First-principles data

When AgCrP<sub>2</sub>S<sub>6</sub> (P2/c, No. 13) is calculated with r2SCAN+rVV10, the phonon contribution to the Helmholtz free energy (T = 50 K) is 48 meV/atom, the phonon contribution to the Helmholtz free energy (T = 100 K) is 45 meV/atom, the phonon contribution to the Helmholtz free energy (T = 200 K) is 30 meV/atom, the phonon contribution to the Helmholtz free energy (T = 298 K) is 6 meV/atom, the phonon contribution to the Helmholtz free energy (T = 600 K) is -107 meV/atom and the phonon contribution to the Helmholtz free energy (T = 1000 K) is -315 meV/atom. When SrMgO2 (Pnma) is calculated with DFT (r2SCAN), the phonon contribution to the Helmholtz free energy (T = 50 K) is 58 meV/atom, the phonon contribution to the Helmholtz free energy (T = 100 K) is 57 meV/atom, the phonon contribution to the Helmholtz free energy (T = 200 K) is 48 meV/atom, the phonon contribution to the Helmholtz free energy (T = 298 K) is 30 meV/atom, the phonon contribution to the Helmholtz free energy (T = 600 K) is -62 meV/atom and the phonon contribution to the Helmholtz free energy (T = 1000 K) is -240 meV/atom. When K2ReH9 (P-62m) is calculated with DFT (r2SCAN), the phonon contribution to the Helmholtz free energy (T = 50 K) is 166 meV/atom, the phonon contribution to the Helmholtz free energy (T = 100 K) is 164 meV/atom, the phonon contribution to the Helmholtz free energy (T = 200 K) is 155 meV/atom, the phonon contribution to the Helmholtz free energy (T = 298 K) is 142 meV/atom, the phonon contribution to the Helmholtz free energy (T = 600 K) is 81 meV/atom and the phonon contribution to the Helmholtz free energy (T = 1000 K) is -41 meV/atom. When SnN<sub>2</sub> (Pa-3, No. 205) is calculated with DFT (r2SCAN), the phonon contribution to the Helmholtz free energy (T = 50 K) is 84 meV/atom, the phonon contribution to the Helmholtz free energy (T = 100 K) is 83 meV/atom, the phonon contribution to the Helmholtz free energy (T = 200 K) is 77 meV/atom, the phonon contribution to the Helmholtz free energy (T = 298 K) is 64 meV/atom, the phonon contribution to the Helmholtz free energy (T = 600 K) is -5 meV/atom and the phonon contribution to the Helmholtz free energy (T = 1000 K) is -150 meV/atom. When Sr<sub>7</sub>H<sub>12</sub>Br<sub>2</sub> (P-6, No. 174) is calculated with DFT (r2SCAN), the phonon contribution to the Helmholtz free energy (T = 50 K) is 95 meV/atom, the phonon contribution to the Helmholtz free energy (T = 100 K) is 92 meV/atom, the phonon contribution to the Helmholtz free energy (T = 200 K) is 81 meV/atom, the phonon contribution to the Helmholtz free energy (T = 298 K) is 63 meV/atom, the phonon contribution to the Helmholtz free energy (T = 600 K) is -19 meV/atom and the phonon contribution to the Helmholtz free energy (T = 1000 K) is -179 meV/atom. We ran DFT (r2SCAN) on Ti3Ge (I-4) and found that its phonon contribution to the Helmholtz free energy (T = 50 K) is 37 meV/atom, its phonon contribution to the Helmholtz free energy (T = 100 K) is 35 meV/atom, its phonon contribution to the Helmholtz free energy (T = 200 K) is 21 meV/atom, its phonon contribution to the Helmholtz free energy (T = 298 K) is -4 meV/atom, its phonon contribution to the Helmholtz free energy (T = 600 K) is -121 meV/atom and its phonon contribution to the Helmholtz free energy (T = 1000 K) is -336 meV/atom. We ran r2SCAN+rVV10 on CdGaSbTe (R3m, No. 160) and found that its phonon contribution to the Helmholtz free energy (T = 50 K) is 21 meV/atom, its phonon contribution to the Helmholtz free energy (T = 100 K) is 14 meV/atom, its phonon contribution to the Helmholtz free energy (T = 200 K) is -14 meV/atom, its phonon contribution to the Helmholtz free energy (T = 298 K) is -53 meV/atom, its phonon contribution to the Helmholtz free energy (T = 600 K) is -218 meV/atom and its phonon contribution to the Helmholtz free energy (T = 1000 K) is -497 meV/atom. When Hf4AlC3 (P63/mmc) is calculated with DFT (r2SCAN), the phonon contribution to the Helmholtz free energy (T = 50 K) is 59 meV/atom, the phonon contribution to the Helmholtz free energy (T = 100 K) is 57 meV/atom, the phonon contribution to the Helmholtz free energy (T = 200 K) is 45 meV/atom, the phonon contribution to the Helmholtz free energy (T = 298 K) is 26 meV/atom, the phonon contribution to the Helmholtz free energy (T = 600 K) is -73 meV/atom and the phonon contribution to the Helmholtz free energy (T = 1000 K) is -259 meV/atom. We ran DFT (r2SCAN) on MgP<sub>6</sub>N<sub>12</sub>H<sub>4</sub> (Cmce, No. 64) and found that its phonon contribution to the Helmholtz free energy (T = 50 K) is 150 meV/atom, its phonon contribution to the Helmholtz free energy (T = 100 K) is 149 meV/atom, its phonon contribution to the Helmholtz free energy (T = 200 K) is 146 meV/atom, its phonon contribution to the Helmholtz free energy (T = 298 K) is 138 meV/atom, its phonon contribution to the Helmholtz free energy (T = 600 K) is 92 meV/atom and its phonon contribution to the Helmholtz free energy (T = 1000 K) is -15 meV/atom. We ran DFT (r2SCAN) on NbNiB (Cmcm, No. 63) and found that its phonon contribution to the Helmholtz free energy (T = 50 K) is 62 meV/atom, its phonon contribution to the Helmholtz free energy (T = 100 K) is 60 meV/atom, its phonon contribution to the Helmholtz free energy (T = 200 K) is 50 meV/atom, its phonon contribution to the Helmholtz free energy (T = 298 K) is 32 meV/atom, its phonon contribution to the Helmholtz free energy (T = 600 K) is -60 meV/atom and its phonon contribution to the Helmholtz free energy (T = 1000 K) is -237 meV/atom. When Ti<sub>4</sub>NbC<sub>4</sub> (I4/m, No. 87) is calculated with DFT (r2SCAN), the phonon contribution to the Helmholtz free energy (T = 50 K) is 77 meV/atom, the phonon contribution to the Helmholtz free energy (T = 100 K) is 76 meV/atom, the phonon contribution to the Helmholtz free energy (T = 200 K) is 70 meV/atom, the phonon contribution to the Helmholtz free energy (T = 298 K) is 58 meV/atom, the phonon contribution to the Helmholtz free energy (T = 600 K) is -12 meV/atom and the phonon contribution to the Helmholtz free energy (T = 1000 K) is -161 meV/atom. We ran DFT (r2SCAN) on Tb<sub>2</sub>Ti<sub>2</sub>O<sub>5</sub>S<sub>2</sub> (I4/mmm, No. 139) and found that its phonon contribution to the Helmholtz free energy (T = 50 K) is 58 meV/atom, its phonon contribution to the Helmholtz free energy (T = 100 K) is 56 meV/atom, its phonon contribution to the Helmholtz free energy (T = 200 K) is 46 meV/atom, its phonon contribution to the Helmholtz free energy (T = 298 K) is 27 meV/atom, its phonon contribution to the Helmholtz free energy (T = 600 K) is -68 meV/atom and its phonon contribution to the Helmholtz free energy (T = 1000 K) is -251 meV/atom. We ran DFT (r2SCAN) on TmCuW<sub>2</sub>O<sub>8</sub> (P2/c, No. 13) and found that its phonon contribution to the Helmholtz free energy (T = 50 K) is 67 meV/atom, its phonon contribution to the Helmholtz free energy (T = 100 K) is 64 meV/atom, its phonon contribution to the Helmholtz free energy (T = 200 K) is 53 meV/atom, its phonon contribution to the Helmholtz free energy (T = 298 K) is 34 meV/atom, its phonon contribution to the Helmholtz free energy (T = 600 K) is -59 meV/atom and its phonon contribution to the Helmholtz free energy (T = 1000 K) is -238 meV/atom. We ran DFT (r2SCAN) on Mg<sub>3</sub>MnS<sub>4</sub> (P2/c, No. 13) and found that its phonon contribution to the Helmholtz free energy (T = 50 K) is 40 meV/atom, its phonon contribution to the Helmholtz free energy (T = 100 K) is 38 meV/atom, its phonon contribution to the Helmholtz free energy (T = 200 K) is 25 meV/atom, its phonon contribution to the Helmholtz free energy (T = 298 K) is 1 meV/atom, its phonon contribution to the Helmholtz free energy (T = 600 K) is -111 meV/atom and its phonon contribution to the Helmholtz free energy (T = 1000 K) is -320 meV/atom. When K<sub>2</sub>SrV<sub>4</sub>O<sub>12</sub> (P4/nbm, No. 125) is calculated with DFT (r2SCAN), the phonon contribution to the Helmholtz free energy (T = 50 K) is 68 meV/atom, the phonon contribution to the Helmholtz free energy (T = 100 K) is 66 meV/atom, the phonon contribution to the Helmholtz free energy (T = 200 K) is 53 meV/atom, the phonon contribution to the Helmholtz free energy (T = 298 K) is 33 meV/atom, the phonon contribution to the Helmholtz free energy (T = 600 K) is -65 meV/atom and the phonon contribution to the Helmholtz free energy (T = 1000 K) is -250 meV/atom. When YPd<sub>2</sub>B<sub>2</sub>C (I4/mmm, No. 139) is calculated with DFT (r2SCAN), the phonon contribution to the Helmholtz free energy (T = 50 K) is 62 meV/atom, the phonon contribution to the Helmholtz free energy (T = 100 K) is 59 meV/atom, the phonon contribution to the Helmholtz free energy (T = 200 K) is 47 meV/atom, the phonon contribution to the Helmholtz free energy (T = 298 K) is 25 meV/atom, the phonon contribution to the Helmholtz free energy (T = 600 K) is -77 meV/atom and the phonon contribution to the Helmholtz free energy (T = 1000 K) is -268 meV/atom. When BaFe<sub>2</sub>(SeO<sub>3</sub>)<sub>4</sub> (P2/c, No. 13) is calculated with r2SCAN+U, the phonon contribution to the Helmholtz free energy (T = 50 K) is 65 meV/atom, the phonon contribution to the Helmholtz free energy (T = 100 K) is 63 meV/atom, the phonon contribution to the Helmholtz free energy (T = 200 K) is 51 meV/atom, the phonon contribution to the Helmholtz free energy (T = 298 K) is 32 meV/atom, the phonon contribution to the Helmholtz free energy (T = 600 K) is -63 meV/atom and the phonon contribution to the Helmholtz free energy (T = 1000 K) is -244 meV/atom. We ran DFT (r2SCAN) on orthorhombic AgGaS<sub>2</sub> and found that its phonon contribution to the Helmholtz free energy (T = 50 K) is 35 meV/atom, its phonon contribution to the Helmholtz free energy (T = 100 K) is 30 meV/atom, its phonon contribution to the Helmholtz free energy (T = 200 K) is 9 meV/atom, its phonon contribution to the Helmholtz free energy (T = 298 K) is -21 meV/atom, its phonon contribution to the Helmholtz free energy (T = 600 K) is -157 meV/atom and its phonon contribution to the Helmholtz free energy (T = 1000 K) is -395 meV/atom. When Cs<sub>3</sub>Y<sub>2</sub>Br<sub>9</sub> (R-3c, No. 167) is calculated with r2SCAN+rVV10, the phonon contribution to the Helmholtz free energy (T = 50 K) is 14 meV/atom, the phonon contribution to the Helmholtz free energy (T = 100 K) is 4 meV/atom, the phonon contribution to the Helmholtz free energy (T = 200 K) is -31 meV/atom, the phonon contribution to the Helmholtz free energy (T = 298 K) is -78 meV/atom, the phonon contribution to the Helmholtz free energy (T = 600 K) is -267 meV/atom and the phonon contribution to the Helmholtz free energy (T = 1000 K) is -577 meV/atom. When Ba3AlS4Cl (Pnma) is calculated with r2SCAN+rVV10, the phonon contribution to the Helmholtz free energy (T = 50 K) is 32 meV/atom, the phonon contribution to the Helmholtz free energy (T = 100 K) is 27 meV/atom, the phonon contribution to the Helmholtz free energy (T = 200 K) is 6 meV/atom, the phonon contribution to the Helmholtz free energy (T = 298 K) is -26 meV/atom, the phonon contribution to the Helmholtz free energy (T = 600 K) is -167 meV/atom and the phonon contribution to the Helmholtz free energy (T = 1000 K) is -412 meV/atom. When CdZnSe2 (Pmn21) is calculated with r2SCAN+rVV10, the phonon contribution to the Helmholtz free energy (T = 50 K) is 24 meV/atom, the phonon contribution to the Helmholtz free energy (T = 100 K) is 18 meV/atom, the phonon contribution to the Helmholtz free energy (T = 200 K) is -6 meV/atom, the phonon contribution to the Helmholtz free energy (T = 298 K) is -42 meV/atom, the phonon contribution to the Helmholtz free energy (T = 600 K) is -196 meV/atom and the phonon contribution to the Helmholtz free energy (T = 1000 K) is -459 meV/atom. When CaPdPt<sub>2</sub>O<sub>6</sub> (Cmmm, No. 65) is calculated with DFT (r2SCAN), the phonon contribution to the Helmholtz free energy (T = 50 K) is 72 meV/atom, the phonon contribution to the Helmholtz free energy (T = 100 K) is 71 meV/atom, the phonon contribution to the Helmholtz free energy (T = 200 K) is 63 meV/atom, the phonon contribution to the Helmholtz free energy (T = 298 K) is 49 meV/atom, the phonon contribution to the Helmholtz free energy (T = 600 K) is -30 meV/atom and the phonon contribution to the Helmholtz free energy (T = 1000 K) is -190 meV/atom. When Zr<sub>6</sub>C<sub>3</sub>N<sub>2</sub> (C2/m, No. 12) is calculated with DFT (r2SCAN), the phonon contribution to the Helmholtz free energy (T = 50 K) is 64 meV/atom, the phonon contribution to the Helmholtz free energy (T = 100 K) is 63 meV/atom, the phonon contribution to the Helmholtz free energy (T = 200 K) is 55 meV/atom, the phonon contribution to the Helmholtz free energy (T = 298 K) is 40 meV/atom, the phonon contribution to the Helmholtz free energy (T = 600 K) is -44 meV/atom and the phonon contribution to the Helmholtz free energy (T = 1000 K) is -211 meV/atom. We ran DFT (r2SCAN) on Gd3WO6Cl3 (P63/m) and found that its phonon contribution to the Helmholtz free energy (T = 50 K) is 55 meV/atom, its phonon contribution to the Helmholtz free energy (T = 100 K) is 52 meV/atom, its phonon contribution to the Helmholtz free energy (T = 200 K) is 39 meV/atom, its phonon contribution to the Helmholtz free energy (T = 298 K) is 18 meV/atom, its phonon contribution to the Helmholtz free energy (T = 600 K) is -87 meV/atom and its phonon contribution to the Helmholtz free energy (T = 1000 K) is -281 meV/atom.